{"formula": "V3SiC2", "sg": "P6_3/mmc, No. 194", "xc": "r²SCAN", "L* (CIELAB colour)": 70, "a* coordinate in CIELAB color space": 6, "b* coordinate in CIELAB colour space": -3, "chroma C*": 7}